Computed values

tungsten on the zinc site with added hydrogen near the interface of a-Al2O3 on a-InGaZn4O7, depth in a-InGaZn4O7 = 6.9 Å, relative to interface 1
functional: HISS
remark: one site in one model; shallow levels aren't counted; a lower state of another sort isn't counted
equilibrium trap charge state with EF at Ev of a-InGaZn4O7: 5 e
defect charge state with the Fermi level at the conduction band edge of amorphous InGaZn4O7: 3 e

substitutional N on an O site near the amorphous HfO2/amorphous InGaZn4O7 interface, site with 1 Ga and 2 Zn neighbors in amorphous InGaZn4O7, 4.0 Å away from interface 2
functional: HSE06
remark: one site in one model; shallow levels aren't counted; includes a wider rearrangement of the stack; a more oxidized form may be more stable
equilibrium trap charge state with EF at Ev of a-InGaZn4O7: 5 e
defect charge state with the Fermi level at the conduction band edge of amorphous InGaZn4O7: -1 e